Calculations on YRuPtSi2 [I-4m2] with r2SCAN yield a mean Bader charge (Y) of 1.77 e, a mean Bader charge (Ru) of -0.87 e, a mean Bader charge (Pt) of -1.67 e and a mean Bader charge (Si) of 0.38 e.
Calculations on CaAg2Ge2 [I4/mmm] with r2SCAN yield a mean Bader charge (Ca) of 1.44 e, a mean Bader charge (Ag) of -0.24 e and a mean Bader charge (Ge) of -0.48 e.
With r2SCAN, we obtain for Sr3AgIn3 [C2/m] a mean Bader charge (Sr) of 1.32 e, a mean Bader charge (Ag) of -0.94 e and a mean Bader charge (In) of -1.01 e.
With r2SCAN, we obtain for Pt2Si [P-62m] a mean Bader charge (Pt) of -0.72 e and a mean Bader charge (Si) of 1.43 e.
Calculations on Th3Bi4 [I-43d] with r2SCAN+rVV10 yield a mean Bader charge (Th) of 1.69 e and a mean Bader charge (Bi) of -1.27 e.
With r2SCAN, we obtain for V5W4Pd [P4/mmm] a mean Bader charge (V) of 0.80 e, a mean Bader charge (W) of -0.73 e and a mean Bader charge (Pd) of -1.09 e.
With r2SCAN+U, we obtain for MnSnWO6 [P-31c] a mean Bader charge (Mn) of 1.63 e, a mean Bader charge (Sn) of 2.59 e, a mean Bader charge (W) of 3.21 e and a mean Bader charge (O) of -1.24 e.
With r2SCAN, we obtain for Ca3Ga4Si2 [C2/m] a mean Bader charge (Ca) of 1.36 e, a mean Bader charge (Ga) of -0.56 e and a mean Bader charge (Si) of -0.91 e.
Calculations on CaMg30HfO32 [P4/mmm] with r2SCAN yield a mean Bader charge (Ca) of 1.46 e, a mean Bader charge (Mg) of 1.74 e, a mean Bader charge (Hf) of 1.79 e and a mean Bader charge (O) of -1.73 e.
Calculations on Bi2CoTiO6 [P21/c] with r2SCAN+U yield a mean Bader charge (Bi) of 1.98 e, a mean Bader charge (Co) of 1.41 e, a mean Bader charge (Ti) of 2.35 e and a mean Bader charge (O) of -1.29 e.
Calculations on C7H9N3S [P21/c] with r2SCAN+rVV10 yield a mean Bader charge (C) of 0.15 e, a mean Bader charge (H) of 0.23 e, a mean Bader charge (N) of -0.99 e and a mean Bader charge (S) of -0.12 e.
With r2SCAN, we obtain for Mo3RuBe8 [P3m1] a mean Bader charge (Mo) of -0.51 e and a mean Bader charge (Ru) of -2.03 e.
Calculations on Ac3FeO6 [Cmc21] with r2SCAN+U yield a mean Bader charge (Fe) of 1.72 e, a mean Bader charge (Ac) of 2.26 e and a mean Bader charge (O) of -1.42 e.
Calculations on SrY7 [Fm-3m] with r2SCAN yield a mean Bader charge (Sr) of 0.91 e and a mean Bader charge (Y) of -0.08 e.
Calculations on Tl2PaCl7 [C2/c] with r2SCAN+rVV10 yield a mean Bader charge (Tl) of 0.80 e, a mean Bader charge (Pa) of 2.67 e and a mean Bader charge (Cl) of -0.61 e.
Calculations on C17H15NO4 [P1] with r2SCAN+rVV10 yield a mean Bader charge (C) of 0.08 e, a mean Bader charge (H) of 0.11 e, a mean Bader charge (O) of -0.84 e and a mean Bader charge (N) of 0.34 e.